thortveitite-type V2Zn2O7
functional: PBE0
theoretical band gap: 4.19 eV